DFT results

Formula, Space group, Case, observed, Theory, Remark, Result
manganese gallium oxide Mn2GaO6, #58, -, -, r²SCAN, the magnetic order is undecided, largest atomic moment 2.24 μB; magnetisation 0.00 T; size of the spin polarisation at Fermi level 0.00 %; lead of parallel spins over the best other order -4 meV per magnetic atom
titanium osmium germanide Ti4Os5Ge, #166, -, -, r²SCAN, -, formation energy -0.67 eV/atom
Cu9Sn6Sb2, P-3m1, -, -, r2SCAN+rVV10, -, shear modulus 25 GPa; Young's modulus 70 GPa
calcium tin oxide Ca3Sn2O7, #36, -, -, HSE, -, magnetic moment 0.00 μB/atom
luzonite Ga3AlAs4, -, -, "Ga0.75Al0.25As (alloy, F-43m): band gap 1.81 eV (film, 300 K, direct, reflectivity)", an optimally tuned hybrid with spin-orbit coupling, -, theoretical band gap 1.63 eV
silver magnesium cadmium telluride AgMg8Cd7Te16, #1, (100) slab, -, the study of adsorption in BEEF-vdW (on RPBE's structures), -, spread of the adsorption energy of Cl over BEEF-vdW's ensemble 0.19 eV
Ge2NbMo2Te5, #121, -, -, r2SCAN+rVV10, -, volume 21.6 Å³/atom
strontium oxide Sr8O, #225, -, -, r²SCAN, -, shear modulus 5 GPa; Young's modulus 14 GPa